Computed values

According to PBEsol, In2Ga2AlSb5 [C2221] (remark: doubtful: it relaxed to a cell whose proportions differ from the given one's by over 8%) has an E_form of -0.08 eV per atom.
At the PBE level, InLiSeTe [I212121] (+1.5% (001) biaxial strain) shows an orientationally averaged effective hole mass (harmonic average) of 0.394 mₑ, a strain energy per atom of 1.184 meV per atom and a direction-averaged in-plane stress σip (positive for tension) of 0.433 GPa.